Calculated properties

- HfOTe in P3m1, (11-20) facet, slab thickness = 5.3 Å: optB88-vdW (remark: doubtful: it includes the strain energy of another functional's geometry) surface energy per unit area 0.62 J/m2
- MoPt in Pmma, (001) facet, slab thickness = 4.9 Å: GGA-PBE (remark: doubtful: it includes the strain energy of another functional's geometry) surface energy per unit area 2.05 J/m2
- Al2CTe in R3m, (11-20) facet, slab thickness = 9.1 Å: GGA-PBEsol surface energy per unit area 0.53 J/m2
- ordered W0.2Mo0.8 in Fmmm, (010) facet, slab thickness = 4.4 Å: MACE-MPA-0 (machine-learned potential) surface energy per unit area 2.64 J/m2
- CoAgCu3 in Imm2, (010) facet, slab thickness = 3.7 Å: EAM (force field) surface energy per unit area 1.61 J/m2
- CuPt-ordered InSb0.5As0.5 in R3m, (11-20) facet, slab thickness = 6.7 Å: GGA-PBEsol surface energy per unit area 0.49 J/m2
- double perovskite Ba2YNbO6, (110) facet, slab thickness = 11.9 Å: SevenNet-0+D3(BJ) (machine-learned potential) surface energy per unit area 1.42 J/m2
- HfVO4 in I41md, (110) facet, slab thickness = 7.1 Å: GGA-PBE surface energy per unit area 0.72 J/m2
- BaCdPF in P4/nmm, (100) surface, 4.3 Å film: GGA-PBEsol surface energy per unit area 0.67 J/m2
- Cs2PtH3F3 in Fmm2, (110) surface, 6.2 Å film: r2SCAN meta-GGA surface energy per unit area 0.17 J/m2
- TiSiO4 in Cmmm, (100) facet, slab thickness = 12.6 Å: PBEsol+U (remark: doubtful: it includes the strain energy of another functional's geometry) surface energy per unit area 0.96 J/m2
- SrFe2O3 in Cmmm, (100) facet, slab thickness = 5.8 Å: revPBE (remark: doubtful: it includes the strain energy of another functional's geometry) surface energy per unit area 0.54 J/m2
- FeNi6 in C2/m, (100) surface, 8.2 Å film: EAM (force field) surface energy per unit area 1.94 J/m2
- α-quartz GeO2, (0001) facet, slab thickness = 19.0 Å: PBE+rVV10L (remark: doubtful: it includes the strain energy of another functional's geometry) surface energy per unit area 0.86 J/m2
- TaNb2CN2 in Imm2, (010) surface, 4.4 Å film: GGA-PBE surface energy per unit area 1.24 J/m2
- Si2CGe in P3m1, (11-20) facet, slab thickness = 8.5 Å: GGA-PBE (remark: doubtful: it includes the strain energy of another functional's geometry) surface energy per unit area 0.21 J/m2